First-principles data

Q: What does r2SCAN give for ZrPd6Cu (P4/mmm, tetragonal)?
A: The mean imaginary part of the interband dielectric function from 800 to 2500 nm is 33.

Q: What does r2SCAN give for ZrNb2N (P4/nmm, tetragonal)?
A: The electric field gradient V_zz at Zr is -6.32 ×10²¹ V/m², the quadrupole asymmetry parameter for zirconium is 0.00, the magnitude of e²qQ/h at the Zr site is 26.9 MHz, the highest-frequency Zr NQR line is 8.07 MHz, the electric field gradient V_zz at N is -1.83 ×10²¹ V/m² and the quadrupole asymmetry parameter for nitrogen is 0.00.